DFT results

Q: What does DD-PBE0 on HSE06 geometries give for Sr on Hf's site next to interstitial H in HfO2 in Pca21 (charge 0, spin 1/2, about C1 symmetry, nucleus: Hf with 7 O at 2.01 to 2.32 Å, 2.09 Å from the atom with the most spin) (remark: this charge is never the stable one; the electron may be partly the host's own)?
A: The net spin on the atom (in its Voronoi cell) is -0.011 electrons.

Task: estimate the PBEsol on HSE06 geometries result for interstitial Si in 4H-SiC in P63mc (4H polytype, charge +1, spin 1/2, about C1 symmetry, nucleus: Si with 4 C at 1.87 to 1.89 Å, 2.93 Å from the atom with the most spin) (remark: this charge is never the stable one; probably depends on the cell's size; sensitive to the k-mesh).
Answer: net spin on the atom (in its Voronoi cell) 0.026 electrons